Calculated properties

Task: estimate the PBE result for Pd3CuSn4 [P-3m1, no. 164].
Answer: calculated band-gap energy 0.00 eV